Relaxed structures from a DFT study of P on B's site at the B core of the 90° Shockley partial in BAs (F-43m)

They can include metastable forms and reference structures, such as a clean host or a free molecule. Learned potentials proposed many of the starting structures, and made any amorphous part.

The defect in the dipole's cell (As288B287P, charge +2), relaxed in r2SCAN:
576
Lattice="16.5858 -16.6472 0.0114 18.557 16.6472 -0.0169 0 0 13.5337" pbc="T T T"
As 17.32 -14.198 0.021
B 19.231 -13.487 0.016
As 13.286 -11.441 0.016
As 19.15 -11.416 0.014
B 15.238 -10.737 0.017
B 21.068 -10.7 0.008
As 9.286 -8.686 0.016
As 15.205 -8.655 0.013
As 21.041 -8.646 0.008
B 17.163 -7.965 0.012
As 17.183 -5.889 0.012
As 22.988 -5.916 0.003
B 24.934 -5.261 0.02
B 13.273 -5.175 0.007
B 19.146 -5.203 0.009
As 24.964 -3.21 0.03
As 13.357 -3.089 0.006
As 19.228 -3.129 0.009
B 15.367 -2.413 0.009
B 21.199 -2.45 0.001
As 15.581 -0.339 0.023
B 0.971 0.361 0.032
B 17.564 0.352 0.004
As 17.795 2.423 0.009
As 29.995 2.376 0.016
As 12.068 2.555 0.023
B 25.822 3.011 0.035
B 19.784 3.116 0.006
B 31.935 3.129 0.01
B 14.005 3.178 0.009
As 25.848 5.129 0.016
As 14.077 5.227 0.009
As 19.888 5.19 0.006
B 27.839 5.84 0.005
B 16.021 5.901 0.005
B 21.871 5.869 0.008
As 10.252 7.979 -0.007
As 16.05 7.961 0.006
As 21.901 7.953 0.004
B 12.191 8.637 0.015
B 23.873 8.641 0.009
B 17.991 8.656 0.002
As 12.181 10.675 0.032
As 17.966 10.726 -0.001
As 23.851 10.737 -0.009
B 14.102 11.373 -0.005
B 19.904 11.428 -0.005
As 19.802 13.505 -0.009
B 15.935 14.181 -0.009
B 26.906 -2.584 0.109
As 2.973 -0.325 0.057
B 6.755 0.42 0.053
B 11.612 0.57 0.296
As 27.211 -0.589 0.412
B 9.961 0.569 0.994
As 29.486 -0.558 1.543
As 9.333 2.546 1.524
B 10.294 -5.13 1.649
As 10.33 -3.015 1.586
B 7.365 5.97 1.642
As 14.403 -14.212 1.71
B 16.329 -13.497 1.713
As 16.235 -11.425 1.708
As 22.04 -11.386 1.692
B 12.256 -10.784 1.707
B 18.171 -10.728 1.706
As 12.24 -8.673 1.699
As 18.138 -8.657 1.703
As 23.933 -8.647 1.678
B 8.292 -7.976 1.709
B 14.215 -7.969 1.706
B 20.08 -7.962 1.701
B 25.876 -8.004 1.696
As 25.873 -5.976 1.705
As 8.307 -5.851 1.697
As 14.236 -5.875 1.706
As 20.098 -5.898 1.7
B 16.218 -5.194 1.705
B 22.047 -5.22 1.697
As 4.046 -3.174 1.712
As 22.113 -3.153 1.698
As 16.302 -3.114 1.708
B 29.699 -2.583 1.696
B 24.065 -2.493 1.714
P 6.207 -2.354 1.713
B 18.29 -2.427 1.7
B 12.409 -2.348 1.68
As 18.485 -0.354 1.691
As 24.237 -0.41 1.682
B 20.486 0.341 1.667
B 33.221 0.35 1.684
B 14.704 0.367 1.726
As 14.904 2.442 1.703
As 20.744 2.409 1.69
As 3.624 2.484 1.706
B 28.869 2.98 1.704
B 16.866 3.125 1.702
B 22.78 3.072 1.692
B 5.513 3.204 1.684
B 11.184 3.308 1.685
As 28.829 5.117 1.695
As 16.964 5.196 1.698
As 22.857 5.163 1.696
As 11.207 5.312 1.693
B 24.859 5.827 1.717
B 13.144 5.935 1.698
B 18.926 5.886 1.697
As 24.877 7.947 1.702
As 13.159 7.971 1.705
As 18.958 7.96 1.696
B 20.918 8.645 1.695
B 15.089 8.655 1.698
As 15.068 10.709 1.697
As 20.883 10.724 1.694
B 16.989 11.418 1.692
B 22.851 11.409 1.695
As 16.907 13.485 1.686
B 18.814 14.205 1.69
As 18.605 16.295 1.697
B 27.804 -5.321 1.755
As 27.797 -3.294 1.799
As 12.739 -0.278 1.767
B 3.915 0.408 1.77
As 26.737 2.312 1.776
As 6.023 -0.045 1.896
B 26.192 0.282 1.94
As 9.862 -0.223 3.036
B 8.361 3.285 3.248
B 9.485 -2.281 3.3
As 32.271 -0.383 3.344
B 23.304 0.303 3.344
B 30.23 0.31 3.316
As 8.334 5.307 3.313
As 17.324 -14.198 3.406
B 19.233 -13.482 3.412
As 13.281 -11.449 3.397
As 19.149 -11.417 3.4
B 15.235 -10.742 3.398
B 21.07 -10.717 3.393
As 9.284 -8.689 3.399
As 15.205 -8.661 3.396
As 21.039 -8.661 3.39
B 11.253 -7.958 3.386
B 17.163 -7.969 3.394
B 22.971 -7.981 3.377
As 17.184 -5.893 3.394
As 22.973 -5.942 3.386
As 11.267 -5.839 3.371
B 24.915 -5.318 3.391
B 7.317 -5.154 3.406
B 13.261 -5.16 3.398
B 19.145 -5.203 3.391
As 24.928 -3.3 3.397
As 30.635 -3.21 3.408
As 13.322 -3.065 3.407
As 19.227 -3.132 3.39
B 3.159 -2.419 3.433
B 15.351 -2.406 3.404
B 21.189 -2.447 3.386
As 21.352 -0.372 3.371
As 2.953 -0.329 3.425
As 15.561 -0.333 3.44
B 0.978 0.363 3.392
B 11.806 0.403 3.445
B 17.57 0.353 3.409
As 17.8 2.424 3.393
As 23.714 2.361 3.414
As 29.963 2.383 3.377
As 12.033 2.487 3.373
As 6.471 2.593 3.403
B 13.982 3.144 3.392
B 19.792 3.114 3.386
B 31.922 3.118 3.378
As 25.843 5.124 3.434
As 14.065 5.209 3.389
As 19.893 5.192 3.387
B 27.839 5.832 3.395
B 16.014 5.889 3.389
B 21.879 5.873 3.387
B 10.255 5.971 3.377
As 10.252 7.995 3.388
As 16.045 7.953 3.388
As 21.911 7.964 3.387
B 12.195 8.637 3.401
B 17.986 8.651 3.388
B 23.889 8.662 3.39
As 12.187 10.669 3.422
As 17.962 10.722 3.386
As 23.881 10.774 3.394
B 14.1 11.382 3.396
B 19.898 11.422 3.389
As 19.794 13.498 3.388
B 15.932 14.182 3.378
B 26.825 -2.595 3.507
B 25.812 3.005 3.477
As 7.41 -3.022 3.553
As 26.512 -0.593 3.812
B 6.946 0.596 3.753
B 8.59 0.569 4.422
As 24.224 -0.567 4.929
As 9.197 2.532 4.93
B 33.212 0.348 5.047
B 7.372 5.957 5.031
As 14.388 -14.216 5.09
B 16.321 -13.504 5.096
As 16.23 -11.43 5.092
As 22.037 -11.38 5.094
B 12.281 -10.751 5.088
B 18.167 -10.732 5.092
As 12.255 -8.656 5.079
As 18.134 -8.662 5.088
As 23.937 -8.65 5.066
B 8.291 -7.984 5.093
B 14.223 -7.96 5.085
B 20.074 -7.971 5.083
B 25.874 -7.987 5.088
As 25.873 -5.957 5.097
As 8.303 -5.865 5.102
As 14.244 -5.874 5.084
As 20.088 -5.911 5.083
B 27.808 -5.307 5.124
B 16.224 -5.193 5.085
B 22.032 -5.243 5.077
B 10.286 -5.133 5.069
As 22.082 -3.194 5.078
As 4.212 -3.129 5.094
As 16.312 -3.117 5.086
As 10.324 -3.012 5.062
B 24.022 -2.58 5.074
B 29.658 -2.507 5.088
B 6.138 -2.357 5.123
B 18.298 -2.426 5.083
B 12.364 -2.343 5.124
As 18.497 -0.352 5.092
As 29.476 -0.413 5.055
B 20.476 0.346 5.072
B 3.838 0.379 5.126
B 14.588 0.374 5.146
As 14.889 2.441 5.092
As 20.732 2.416 5.083
As 3.631 2.468 5.091
B 16.862 3.121 5.083
B 22.749 3.094 5.084
B 28.952 3.085 5.096
B 5.514 3.222 5.102
B 11.136 3.181 5.061
As 11.178 5.239 5.064
As 16.963 5.195 5.081
As 22.847 5.177 5.085
As 28.879 5.171 5.083
B 13.123 5.901 5.082
B 18.927 5.885 5.079
B 24.844 5.851 5.1
As 13.147 7.95 5.089
As 18.961 7.96 5.078
As 24.871 7.958 5.088
B 15.084 8.637 5.08
B 20.92 8.651 5.079
As 15.069 10.691 5.078
As 20.898 10.733 5.077
B 16.987 11.416 5.077
B 22.85 11.438 5.08
As 16.911 13.488 5.073
B 18.82 14.205 5.082
As 18.619 16.296 5.064
As 27.795 -3.276 5.16
As 5.791 -0.277 5.193
As 12.508 -0.255 5.245
As 26.985 2.346 5.165
B 27.527 0.306 5.327
As 8.681 -0.262 6.416
B 9.144 -2.325 6.67
As 21.431 -0.38 6.729
As 32.35 -0.376 6.749
B 23.483 0.304 6.701
B 30.409 0.305 6.716
As 23.753 2.37 6.745
B 8.349 3.261 6.663
As 8.324 5.288 6.718
As 17.324 -14.201 6.79
B 19.235 -13.491 6.792
As 13.286 -11.442 6.783
As 19.152 -11.42 6.783
B 15.238 -10.737 6.785
B 21.069 -10.7 6.78
As 9.286 -8.687 6.786
As 15.206 -8.655 6.78
As 21.041 -8.647 6.776
B 11.259 -7.967 6.769
B 17.163 -7.965 6.78
B 22.979 -7.964 6.76
As 11.281 -5.861 6.754
As 17.184 -5.889 6.779
As 22.988 -5.916 6.771
B 24.934 -5.261 6.787
B 7.255 -5.178 6.78
B 13.272 -5.175 6.775
B 19.146 -5.202 6.776
As 24.964 -3.21 6.797
As 30.637 -3.226 6.763
As 7.198 -3.084 6.789
As 13.357 -3.089 6.779
As 19.228 -3.129 6.776
B 3.203 -2.423 6.795
B 15.367 -2.413 6.777
B 21.199 -2.45 6.767
As 2.98 -0.334 6.836
As 15.581 -0.339 6.791
B 0.979 0.359 6.8
B 17.564 0.352 6.771
As 17.795 2.423 6.776
As 29.995 2.375 6.783
As 6.494 2.496 6.777
As 12.069 2.555 6.792
B 25.822 3.012 6.802
B 19.784 3.117 6.773
B 31.935 3.129 6.777
B 14.005 3.178 6.777
As 25.848 5.13 6.783
As 14.078 5.228 6.776
As 19.888 5.191 6.774
B 27.839 5.84 6.772
B 10.252 5.948 6.753
B 16.021 5.902 6.773
B 21.871 5.872 6.776
As 10.252 7.978 6.761
As 16.051 7.962 6.773
As 21.903 7.957 6.774
B 12.191 8.637 6.782
B 23.872 8.649 6.778
B 17.992 8.658 6.77
As 12.181 10.675 6.799
As 17.971 10.729 6.768
As 23.857 10.745 6.773
B 14.102 11.373 6.763
B 19.908 11.432 6.769
As 19.828 13.508 6.769
B 15.934 14.18 6.761
B 26.906 -2.584 6.876
B 6.749 0.402 6.856
B 11.61 0.572 7.065
As 27.211 -0.589 7.179
B 9.957 0.57 7.763
As 29.486 -0.557 8.31
As 9.332 2.545 8.293
As 23.933 -8.648 8.445
B 10.286 -5.126 8.416
As 10.318 -3.007 8.356
B 12.4 -2.35 8.449
As 24.237 -0.41 8.449
B 20.486 0.341 8.434
B 7.364 5.968 8.41
As 14.405 -14.213 8.477
B 16.33 -13.498 8.48
As 16.236 -11.426 8.475
As 22.041 -11.393 8.46
B 12.256 -10.784 8.474
B 18.172 -10.729 8.473
As 12.241 -8.674 8.466
As 18.139 -8.658 8.47
B 8.291 -7.971 8.475
B 14.215 -7.969 8.473
B 20.08 -7.961 8.467
B 25.876 -8.004 8.463
As 25.873 -5.976 8.472
As 14.237 -5.876 8.473
As 20.098 -5.898 8.467
As 8.297 -5.847 8.462
B 27.803 -5.322 8.522
B 16.219 -5.194 8.472
B 22.047 -5.219 8.463
As 22.113 -3.153 8.465
As 4.237 -3.105 8.482
As 16.304 -3.114 8.475
B 29.698 -2.583 8.463
B 24.065 -2.493 8.481
B 6.188 -2.357 8.494
B 18.291 -2.427 8.467
As 18.485 -0.354 8.458
As 12.737 -0.28 8.535
B 33.225 0.349 8.451
B 3.96 0.382 8.536
B 14.702 0.367 8.493
As 26.737 2.312 8.543
As 14.904 2.442 8.47
As 20.745 2.409 8.457
As 3.638 2.46 8.474
B 28.869 2.98 8.471
B 16.866 3.126 8.469
B 22.78 3.073 8.459
B 5.515 3.199 8.455
B 11.182 3.309 8.452
As 28.829 5.116 8.461
As 16.965 5.197 8.465
As 22.857 5.164 8.463
As 11.207 5.311 8.46
B 24.858 5.829 8.483
B 13.144 5.936 8.465
B 18.927 5.89 8.464
As 24.877 7.949 8.469
As 13.159 7.971 8.472
As 18.963 7.965 8.463
B 15.089 8.656 8.464
B 20.921 8.66 8.462
As 15.07 10.71 8.464
As 20.905 10.743 8.461
B 16.99 11.419 8.459
B 22.858 11.455 8.461
As 16.913 13.486 8.453
B 18.822 14.203 8.457
As 18.609 16.293 8.464
As 27.797 -3.295 8.566
As 6.028 -0.261 8.64
B 26.192 0.283 8.706
As 9.854 -0.232 9.794
B 8.352 3.281 10.014
B 22.97 -7.981 10.143
As 11.267 -5.838 10.132
As 7.309 -2.978 10.132
B 9.418 -2.291 10.052
As 21.352 -0.372 10.138
As 32.272 -0.383 10.109
B 23.304 0.303 10.111
B 30.231 0.31 10.082
As 29.964 2.383 10.143
As 12.031 2.484 10.139
B 31.922 3.118 10.144
As 8.333 5.303 10.079
B 10.252 5.97 10.144
As 23.885 10.779 10.146
B 19.902 11.427 10.148
As 19.819 13.501 10.144
B 15.931 14.182 10.141
As 17.328 -14.2 10.17
B 19.238 -13.487 10.171
As 13.281 -11.449 10.163
As 19.151 -11.421 10.164
B 15.235 -10.743 10.164
B 21.07 -10.717 10.157
As 9.284 -8.692 10.161
As 15.205 -8.661 10.162
As 21.039 -8.662 10.156
B 11.253 -7.957 10.152
B 17.163 -7.968 10.161
As 17.185 -5.893 10.16
As 22.973 -5.942 10.153
B 24.915 -5.318 10.158
B 13.261 -5.16 10.164
B 19.146 -5.203 10.158
B 7.308 -5.118 10.157
As 24.928 -3.3 10.164
As 30.636 -3.21 10.174
As 13.324 -3.064 10.17
As 19.227 -3.131 10.157
B 3.186 -2.428 10.16
B 15.352 -2.406 10.17
B 21.189 -2.447 10.153
As 2.962 -0.337 10.179
As 15.561 -0.333 10.206
B 0.987 0.361 10.157
B 11.797 0.399 10.21
B 17.57 0.353 10.175
As 17.8 2.424 10.159
As 23.714 2.361 10.18
As 6.47 2.564 10.157
B 25.812 3.005 10.244
B 13.98 3.143 10.158
B 19.792 3.114 10.152
As 25.843 5.123 10.2
As 14.065 5.208 10.156
As 19.893 5.193 10.153
B 27.839 5.831 10.161
B 16.013 5.89 10.155
B 21.878 5.875 10.153
As 10.252 7.994 10.155
As 16.046 7.953 10.154
As 21.912 7.967 10.151
B 12.195 8.637 10.168
B 17.987 8.653 10.153
B 23.888 8.667 10.155
As 12.187 10.669 10.188
As 17.967 10.724 10.15
B 14.099 11.382 10.162
B 26.825 -2.595 10.274
B 6.927 0.57 10.459
As 26.512 -0.593 10.579
B 8.571 0.563 11.163
As 24.224 -0.567 11.695
As 9.193 2.527 11.692
As 12.256 -8.657 11.845
As 23.937 -8.65 11.832
B 20.074 -7.971 11.849
As 8.307 -5.87 11.83
As 14.244 -5.874 11.849
As 20.088 -5.911 11.85
B 22.032 -5.243 11.844
B 10.287 -5.131 11.831
As 22.082 -3.194 11.845
As 4.212 -3.129 11.838
As 10.324 -3.009 11.787
B 24.022 -2.58 11.841
B 6.14 -2.357 11.802
B 18.298 -2.426 11.85
As 29.476 -0.413 11.822
B 20.476 0.346 11.838
B 33.213 0.349 11.813
As 20.732 2.416 11.85
B 16.862 3.121 11.849
B 5.516 3.223 11.847
B 11.133 3.178 11.826
As 11.178 5.238 11.83
As 16.963 5.195 11.848
As 22.847 5.176 11.85
As 28.879 5.171 11.849
B 13.123 5.9 11.848
B 18.927 5.884 11.845
B 7.372 5.957 11.796
As 18.961 7.96 11.844
As 24.871 7.956 11.85
B 15.084 8.637 11.845
B 20.92 8.651 11.843
As 15.069 10.691 11.844
As 20.897 10.733 11.837
B 16.987 11.416 11.84
B 22.849 11.437 11.835
As 16.911 13.488 11.834
B 18.82 14.205 11.828
As 18.62 16.296 11.824
As 14.389 -14.216 11.855
B 16.321 -13.504 11.859
As 16.23 -11.43 11.858
As 22.037 -11.38 11.855
B 12.281 -10.751 11.855
B 18.167 -10.732 11.855
As 18.134 -8.662 11.854
B 8.291 -7.988 11.854
B 14.224 -7.96 11.852
B 25.874 -7.987 11.854
As 25.873 -5.957 11.864
B 27.808 -5.307 11.891
B 16.224 -5.193 11.852
As 27.795 -3.276 11.927
As 16.312 -3.117 11.852
B 29.658 -2.507 11.853
B 12.362 -2.343 11.883
As 18.497 -0.352 11.858
As 5.792 -0.276 11.933
B 3.838 0.378 11.882
B 14.587 0.374 11.912
As 26.985 2.346 11.932
As 14.889 2.441 11.858
As 3.633 2.469 11.852
B 22.749 3.094 11.85
B 28.952 3.085 11.863
B 24.844 5.85 11.867
As 13.146 7.949 11.855
As 12.508 -0.256 12.007
B 27.527 0.306 12.094
As 8.689 -0.258 13.171
As 7.298 -3.157 13.346
B 9.19 -2.317 13.418
B 8.355 3.265 13.425
B 11.259 -7.967 13.535
B 22.979 -7.964 13.526
As 11.282 -5.86 13.516
B 7.265 -5.227 13.532
As 30.637 -3.226 13.528
B 3.174 -2.414 13.52
As 21.431 -0.38 13.496
As 32.349 -0.375 13.514
B 23.483 0.303 13.467
B 30.409 0.305 13.482
As 23.753 2.37 13.512
As 6.494 2.518 13.526
As 8.326 5.291 13.483
B 10.253 5.949 13.519
